Calculated properties

Calculations on C14H6Cl2CuN2O8 [P-1, #2] with r2SCAN+rVV10 yield a stiffness matrix element C44 of 2.2 GPa, a stiffness matrix element C55 of 3.8 GPa, a stiffness matrix element C66 of 10.9 GPa, a stiffness matrix element C14 of 1.2 GPa, a stiffness matrix element C15 of 1.5 GPa and a stiffness matrix element C16 of -1.6 GPa.
With DFT-r2SCAN, we obtain for C1 O1 Sc6 Zn2 [Fm-3m, #225] a stiffness matrix element C11 of 216 GPa, a stiffness matrix element C12 of 47.9 GPa and a stiffness matrix element C44 of 83.8 GPa.
Calculations on Cu1 Na2 O4 Rh1 [P2/m, #10] with DFT-r2SCAN yield a stiffness matrix element C11 of 188 GPa, a stiffness matrix element C12 of 70.5 GPa, a stiffness matrix element C13 of 77.3 GPa, a stiffness matrix element C22 of 263 GPa, a stiffness matrix element C23 of 104 GPa and a stiffness matrix element C33 of 232 GPa.
With DFT-r2SCAN, we obtain for Ag6ZrF12 [R-3] a stiffness matrix element C15 of -1.2 GPa.
Calculations on TiAu5Zn4 [Pmmm] with DFT-r2SCAN yield a stiffness matrix element C44 of 52.3 GPa, a stiffness matrix element C55 of 55.9 GPa and a stiffness matrix element C66 of 54.0 GPa.
With DFT-r2SCAN, we obtain for Ba3 O21 Ta4 Ti4 [C2/c, #15] a stiffness matrix element C46 of 0.2 GPa.
Calculations on Sc4CoNi2 [R-3m] with DFT-r2SCAN yield a stiffness matrix element C11 of 145 GPa, a stiffness matrix element C12 of 58.7 GPa, a stiffness matrix element C13 of 66.9 GPa, a stiffness matrix element C33 of 122 GPa, a stiffness matrix element C44 of 59.9 GPa and a stiffness matrix element C14 of 20.7 GPa.
With r2SCAN+U, we obtain for Cs1 Mo2 O13 P3 [P2/c, #13] a stiffness matrix element C46 of -10.5 GPa.